Simulation summary

## InSc4SeS2 (space group P2/m)
DFT-r2SCAN results
bulk modulus K: 84 GPa